Calculated properties

Formula & Space group & System & Method & Remark & Result \\
\hline
hexagonal Nb1 Si2 & P6₂22, hexagonal & iron diffusing interstitially & RPBE on r2SCAN geometries & - & magnetic moment of Fe (in the lowest state) 0.26 μB \\
CuAu-type In₀.₅Ga₀.₅As & - & tin-zinc pair (SnIn–ZnGa), In and Ga in alternate (001) planes (the real alloy is mostly random), charge 0, atom: Sn with 4 As at 2.60 to 2.63 Å, part of the defect & r²SCAN & - & Bader charge of Sn (ground state) 0.80 e \\
scandium-doped wurtzite Zn₀.₆₇Mg₀.₃₃O (12.5% of the cation sites) with 6.25% compensating cation vacancies & - & fully relaxed, single Zn₂₃Mg₁₆Sc₆O₄₈ SQS & HSE06 on r2SCAN+rVV10 geometries & this method missed its lab check & calculated band gap (counting any defect levels) 3.02 eV \\
Si (001) (2×1 phase, H-capped elsewhere) & - & band of the bend of SiH bonded to three Si (4 modes per cell) at the reacting site after the step Cl* + H* → HCl(g) (with one atom from each of two neighbouring top atoms that aren't dimerised (SiH-Cl and SiH-H); each site atom also has an outer H), 2.4 nm² surface cell & r2SCAN+rVV10 & not checked against measurements; the product may have lower forms & infrared intensity (per cell, field normal to the surface) 0.4 km/mol \\
uncoated rutile-phase TiO₂(110) & - & ordered monolayer of the carboxylic acid C13H26O2 (R-COOH → RCOO* + H*, R = dodecyl, H* on a surface anion), 5.23 × 10¹⁴ molecules/cm², 2 per cell & r2SCAN+rVV10 on rev-vdW-DF2 geometries & this kind of calculation missed its lab check; sensitive to the slab's thickness; such changes were mostly too negative; not every molecule is bonded to the surface; protons moved, so the layer isn't quite the equation's product & change in work function on coating (the step in the vacuum level, with no band bending) -2.01 eV \\
amorphous GaZnO_x (Ga/Zn = 5/1) & - & O atom (bonded to 1 Ga and 2 Zn; 3.05 Å from the defect) at interstitial H (charge +1; as a hydroxyl; nearest metals Ga at 2.3 Å, Ga at 2.5 Å, Zn at 2.6 Å, Ga at 2.6 Å and Zn at 3.1 Å) & HSE06 on r2SCAN geometries & such values missed their lab check; a learned potential made the glass & quadrupole coupling C_Q of ¹⁷O 6.27 MHz \\
AlBrI adsorbed on the ZrAl₃(110) surface, D0₂₃ structure, Al-terminated & - & - & rev-vdW-DF2 & this method missed its lab check & formation energy (against Al(s), HBr(g), HI(g) and H2(g)) -3.57 eV \\
α-Al2O3 & R-3c & Mg on Al's site next to interstitial H, net spin 0 μB at charge 0 and 1 μB at charge -1, in a metastable form at charge 0 & HISS & one charge is never the lowest (negative U); such values missed their lab check & relaxation energy (charge 0, from the geometry of charge -1) 4.66 eV \\
O vacancy near the o-HfO₂(100)/a-SiO₂ interface & - & d = 4.4 Å from interface 1 into a-SiO₂, local coordination 2 × Si & HSE06 & one site in one model; not converged with the cell's size; this method missed its lab check & transition level above valence band of orthorhombic HfO2 (+2/0) 4.22 eV; transition level below conduction band of orthorhombic HfO2 (+2/0) 1.81 eV; transition level above valence band of amorphous SiO2 (+2/0) 4.71 eV; transition level below conduction band of amorphous SiO2 (+2/0) 2.76 eV \\
monoclinic ZrO2 & P21/c & Mo on Zr's site, in its lowest form at each charge & DD-r2SCAN & the supercell may bias an open shell's anisotropy; not checked against measurements & lowest principal value of the elastic dipole (positive if it expands the crystal) (charge 0) -6.2 eV; middle principal value of the elastic dipole (positive if it expands the crystal) (charge 0) -5.6 eV; highest principal value of the elastic dipole (positive if it expands the crystal) (charge 0) -2.7 eV \\
β-Si₃N₄(0001) (NH₂: 6.0/nm², NH: 6.0/nm²) & - & reaction N-Ti(NH2)(NMe2)2* + NH3 → N-Ti(NH2)2(NMe2)* + HNMe2 (co-reactant's ligand exchange; following N-H* + Ti(NMe2)4 → N-Ti(NMe2)3* + HNMe2 and then N-Ti(NMe2)3* + NH3 → N-Ti(NH2)(NMe2)2* + HNMe2; the grafted Ti is bonded to one NH of the surface), cell area 1.50 nm² & HSE06-D3(BJ)//r2SCAN+rVV10 with a CCSD(T) cluster correction & not checked against measurements & adsorption energy before reaction (negative if bound) -0.33 eV; reaction energy (from the separated reactants to the separated products) 0.35 eV; reaction energy (from the separated reactants to the adsorbed products, before desorption) 0.27 eV; desorption energy of the gaseous product 0.08 eV \\
the reaction SiH3Cl* → SiH2Cl* + H* on Si-terminated tetragonal MoSi2(112) precovered with 3.6 (Cp) per nm² & - & 1.65 nm² cell & rev-vdW-DF2 & this method missed its lab check on clean surfaces' barriers; the layer rearranges into a higher form than its reference, and a lower one may exist; the search may have missed a lower arrangement of the layer & activation barrier from the adsorbed reactant 0.87 eV; reverse activation barrier from the separately adsorbed products 0.85 eV; energy of the transition state relative to the gas-phase reactant 0.57 eV \\
zinc blende AlN with Li on 4.17% of the cation sites and Si on 8.33% of the cation sites & - & stress-free, one quasi-random Al42Si4Li2N48 cell & LDA & not checked against measurements & lattice constant a 4.331 Å \\
cubic Al1 Rh1 & Pm3̄m, cubic & Ge impurity, Δμi ≤ 0 and vacancy E_f ≥ 0 as the only bounds on the rich limits, no limits from other compounds & PBEsol on r2SCAN geometries & the same calculation in r2SCAN missed its lab check; this route is in doubt & equilibrium activation energy of diffusion by Rh vacancies, from its most stable site (Rh-rich) 9.28 eV; equilibrium activation energy of diffusion by Al vacancies, from its most stable site (Rh-rich) 1.91 eV; equilibrium activation energy of diffusion by Rh vacancies, from its most stable site (Al-rich) 3.47 eV; equilibrium activation energy of diffusion by Al vacancies, from its most stable site (Al-rich) 3.84 eV \\
4H-SiC & P63mc & Cl on C's site next to Ti on Si's site, 4H polytype, charge -1, spin 1, on the quasi-cubic site of C and the quasi-cubic site of Si, about Cs symmetry, nucleus: Ti with 4 C at 2.05 to 2.47 Å and 1 Cl at 2.37 Å, part of the defect and with the most spin & HSE06 & transition-metal guests' couplings missed their lab check; much of the isotropic part may be the PAW potential's error; the orbital term is left out, and may be large & principal ⁴⁷Ti hyperfine value (smallest in size) 17.3 MHz; principal ⁴⁷Ti hyperfine value (middle in size) 31.0 MHz; principal ⁴⁷Ti hyperfine value (largest in size) 32.3 MHz; core-polarization part of the isotropic ⁴⁷Ti hyperfine coupling 34.9 MHz \\
non-crystalline In–Ga–Zn oxide with [In]:[Ga]:[Zn] = 2:1:3 & - & O atom (neighbours Zn at 2.00 Å (which has 4 O), Zn at 2.02 Å (4 O), Zn at 2.07 Å (4 O), In at 2.12 Å (4 O); 2.32 Å from the defect) at an O vacancy (charge +2; the missing O was bonded to 2 In and 1 Zn; nearest metals Zn at 2.1 Å, In at 2.4 Å, In at 2.8 Å, Zn at 3.1 Å and Zn at 3.1 Å) & LAK on r2SCAN geometries & such values missed their lab check; a learned potential made the glass; includes a lasting rearrangement of the glass & quadrupole coupling C_Q of ¹⁷O 1.22 MHz; field-gradient asymmetry η 0.32 \\